Calculated properties

We ran r2SCAN+rVV10 on Ag(001) in contact with B-terminated AlB2(10−14) and found that its ideal work of separation is 2.11 J m-2, its Wad (capped at 2γ_metal) is 2.11 J m-2, its contact angle (CA) is 51 ° and its interfacial separation is 1.62 Å. We ran r2SCAN+rVV10 on Ru(0001) in contact with Sc-terminated ScB2(0001) and found that its ideal work of separation is 4.68 J m-2, its Wad (capped at 2γ_metal) is 4.68 J m-2, its contact angle (CA) is 64 ° and its interfacial separation is 2.30 Å. We ran r2SCAN+rVV10 on NiAl(110) in contact with NiSi(011) and found that its ideal work of separation is 2.81 J m-2, its Wad (capped at 2γ_metal) is 2.81 J m-2, its contact angle (CA) is 66 ° and its interfacial separation is 1.70 Å. We ran r2SCAN+rVV10 on hexagonal TaS2(0001) on top of cubic BaSe(100) (remark: this method failed a lab check: work of separation) and found that its ideal work of separation is 0.51 J m-2. We ran r2SCAN+rVV10 on tetragonal YSi2(001) on top of cubic Mo3Ge(100) and found that its ideal work of separation is 3.67 J m-2, its shortest interatomic distance across the interface is 2.44 Å and its contact potential difference Φ(YSi2) − Φ(Mo3Ge) is 0.42 eV. When tetragonal Pd4S(001) on top of cubic Cu(100) is calculated with r2SCAN+rVV10, the ideal work of separation is 3.60 J m-2, the shortest interatomic distance across the interface is 2.45 Å and the contact potential difference Φ(Pd4S) − Φ(Cu) is 0.14 eV. We ran r2SCAN+rVV10 on tetragonal CuMnAs(001) on top of triclinic Nb2Se9(001) (remark: this method failed a lab check: work of separation) and found that its ideal work of separation is 2.31 J m-2. When cubic ZrC(100) on top of tetragonal IrO2(100) is calculated with r2SCAN+rVV10, the ideal work of separation is 2.38 J m-2, the shortest interatomic distance across the interface is 1.48 Å and the contact potential difference Φ(ZrC) − Φ(IrO2) is -2.14 eV. We ran r2SCAN+rVV10 on rhombohedral Ba3V2O8(0001) on top of hexagonal MoS2(0001) and found that its ideal work of separation is 0.34 J m-2, its shortest interatomic distance across the interface is 3.47 Å and its interface dipole (ID) is -0.49 eV. We ran r2SCAN+rVV10 on hexagonal MoN(10-11) on top of trigonal Si3N4(10-10) (remark: this method failed a lab check: work of separation) and found that its ideal work of separation is 2.80 J m-2. When Au(111) in contact with ZrSiO4(100) is calculated with r2SCAN+rVV10 (remark: this method failed a lab check: a work of adhesion's change between two substrates), the ideal work of separation is 0.61 J m-2, the Wad (capped at 2γ_metal) is 0.61 J m-2 and the contact angle (CA) is 120 °. When tetragonal GeO2(101) on top of tetragonal AgGaS2(101) is calculated with r2SCAN+rVV10, the ideal work of separation is 0.59 J m-2, the shortest interatomic distance across the interface is 1.94 Å and the interface dipole (ID) is -0.50 eV. We ran r2SCAN+rVV10 on P4/mmm FePt(001) on C2/m As2Te3(201) (remark: this method failed a lab check: work of separation) and found that its ideal work of separation is 2.53 J m-2. We ran r2SCAN+rVV10 on rhombohedral MoB2(10-14) on top of hexagonal Be(0001) and found that its ideal work of separation is 3.26 J m-2, its shortest interatomic distance across the interface is 1.94 Å and its contact potential difference Φ(MoB2) − Φ(Be) is -0.66 eV. We ran r2SCAN+rVV10 on cubic Sc3InN(110) on top of tetragonal Hf3Te2(001) and found that its ideal work of separation is 1.25 J m-2, its shortest interatomic distance across the interface is 2.81 Å and its contact potential difference Φ(Sc3InN) − Φ(Hf3Te2) is -1.16 eV. We ran r2SCAN+rVV10 on tetragonal MgF2(110) on top of rhombohedral RbTmO2(0001) and found that its ideal work of separation is 0.17 J m-2, its shortest interatomic distance across the interface is 3.44 Å and its interface dipole (ID) is 1.13 eV. We ran r2SCAN+rVV10 on cubic ZrO2(110) on top of cubic Lu2Ti2O7(110) and found that its ideal work of separation is 2.05 J m-2, its shortest interatomic distance across the interface is 1.92 Å and its interface dipole (ID) is -0.31 eV. When cubic HoTe(100) on top of cubic TbZn(111) is calculated with r2SCAN+rVV10, the ideal work of separation is 1.34 J m-2, the shortest interatomic distance across the interface is 2.72 Å and the contact potential difference Φ(HoTe) − Φ(TbZn) is -0.42 eV. When monoclinic AlWO4(20-1) on top of cubic BeTe(110) is calculated with r2SCAN+rVV10, the ideal work of separation is 0.49 J m-2, the shortest interatomic distance across the interface is 1.59 Å and the interface dipole (ID) is 0.37 eV. When orthorhombic Sc2Se3(001) on top of tetragonal InGaP2(112) [zincblende (110)] is calculated with r2SCAN+rVV10, the ideal work of separation is 1.07 J m-2, the shortest interatomic distance across the interface is 2.52 Å and the interface dipole (ID) is -0.30 eV. We ran r2SCAN+rVV10 on cubic NiAl(110) on top of cubic PbSe(110) (remark: this method failed a lab check: work of separation) and found that its ideal work of separation is 1.05 J m-2. When cubic Ba3SnO(110) on top of monoclinic Lu2SiO5(20-1) is calculated with r2SCAN+rVV10 (remark: this method failed a lab check: work of separation), the ideal work of separation is 0.79 J m-2. When Na(110) on Si-ended Ti3SiC2(0001) (312 MAX structure) is calculated with r2SCAN+rVV10, the ideal work of separation is 1.48 J m-2, the Wad (capped at 2γ_metal) is 0.53 J m-2, the contact angle (CA) is 0 ° and the interfacial separation is 2.08 Å. When tetragonal ZnSnP2(110) on top of tetragonal CuAlSe2(110) is calculated with r2SCAN+rVV10, the work of separation W_sep is 1.58 J m-2, the shortest interatomic distance across the interface is 2.20 Å and the interfacial dipole step Δ_dip is -0.05 eV.